Simulation summary

formula & symmetry & method & bulk modulus K [GPa] \\
\hline
monoclinic InAuCu4 & C2/m, #12 & MACE-MPA-0 (machine-learned potential) & 114 \\